Simulation summary

clean, 2×1-reconstructed (001) face of silicon, band of the bend of GeH bonded to three Si (2 modes per cell) at the reacting site after the step AsH3(g) → AsH2* + H* (at neighbouring atoms of two dimers in one row (bare Si and bare Ge)), supercell cross-section 2.4 nm² by r²SCAN+rVV10 (remark: not checked against measurements; this method's intensities are noisy on Si and Ge, and weak ones by twofold or more; the product may have lower forms) => IIR per cell (E ⊥ surface) 0.0 km/mol
low-cristobalite SiO2(101) (single-silanol coverage: 4.9 nm⁻²), band of the Si-O stretch of OH bonded to Si (mixed with the motion of the slab's own bonds; one mode per cell) at the reacting site before the step O-SiH3* + H2O → O-SiH2(OH)* + H2 (earlier: SiH3(NiPr2) binds at O-H and loses NiPr2 as HNiPr2), supercell cross-section 1.6 nm² by DFT-PBEsol (remark: not checked against measurements) => IIR per cell (E ⊥ surface) 21 km/mol